According to TM, a neutral Mn-on-vanadium antisite defect (Mn_V) in tetragonal Mn4Ti3V [P4/mmm] (pure-element reservoirs, 32-atom supercell) (remark: doubtful: it includes the strain energy of another functional's geometry) has a ΔEf of 0.61 eV.

At the vdW-DF-cx level, a neutral Nb vacancy (next to 1 C and 5 N) in Nb3CN2 [Cmc21] (24-atom cell, from the pure elements) (remark: doubtful: it includes the strain energy of another functional's geometry) shows a ΔEf of 3.54 eV.